Computed values

formula & space group & case & functional & calculated band gap [eV] & measured \\
\hline
stannite Cu$_{2}$CdGeS$_{4}$ & - & - & HISS+SOC & 2.11 & Cu2CdGeS4 (orthorhombic, Pmn21): band gap = 2.05 eV \\
Rb$_{2}$CdO$_{2}$ & I4/mmm & - & revTPSS & 1.86 & - \\
RbNiAsF6 & P3 & - & GGA-PBEsol & 1.47 & - \\
KCN & Pmmn & +4.5% shear deformation between [001] and [100] & HSE06 & 6.92 & - \\
RbCsPtC$_{2}$ & P3m1 & - & HSE06 & 1.95 & - \\
GaB$_{4}$As$_{4}$Sb & Imm2 & - & HISS & 0.98 & - \\
rock-salt TaC & - & under uniaxial strain of +4.5% in the [110] direction & HSEsol & 0.00 & - \\
Pt3Al & I4/mcm & - & HSE06 & 0.00 & - \\
ordered AgI$_{0.25}$Cl$_{0.75}$ & Pm$\bar{3}$m & - & HSE06 & 1.90 & - \\
MoPt2Se4Te2 & C2/m & - & PBEsol+DMFT & 0.00 & - \\
CoSF & P3m1 & - & LMBJ & 2.87 & - \\
Li3NbS3Te & R3m & +2% biaxial strain in the (0001) plane, other dimensions held & DSH & 4.44 & - \\
Cs$_{2}$AgAuTiS$_{4}$ & C222 & - & WC & 1.37 & - \\
Sn$_{2}$Pt$_{2}$S$_{4}$Te$_{3}$Se & Cm & - & SCAN+rVV10 & 0.50 & - \\
B$_{4}$P$_{3}$Sb & Amm2 & under uniaxial strain of +1.5% in the [001] direction & AM05 & 0.29 & - \\
CaYPt$_{2}$ & P4/mmm & under uniaxial strain of -1.5% in the [001] direction & GGA-PBEsol & 0.00 & - \\
ReNi$_{8}$ & I4/mmm & - & vdW-DF2 & 0.00 & - \\
rock-salt CaSe & - & under uniaxial strain of +1% in the [111] direction & DD-RSH-CAM & 3.54 & unstrained CaSe (NaCl structure, Fm-3m): band gap = 3.85 eV (2 K, indirect, X-Gamma) \\
NiPdGaAl & F$\bar{4}$3m & - & HSE06 & 0.00 & - \\
Cd$_{2}$SeO & P$\bar{4}$m2 & - & M06-SX & 0.46 & - \\
Ba2Sc2P2C & I4/mmm & on the lattice of Ba2Sc2P2O & vdW-DF3-opt2 & 0.00 & - \\
Ca$_{2}$Rh$_{3}$Pd & R$\bar{3}$m & lattice parameters set to Ca$_{2}$Rh$_{3}$Ni values & vdW-DF-cx & 0.00 & - \\
HgTlF6 & P-1 & - & BEEF-vdW & 0.00 & - \\
G-phase MnAl$_{12}$ & - & - & PBEsol+SOC & 0.00 & - \\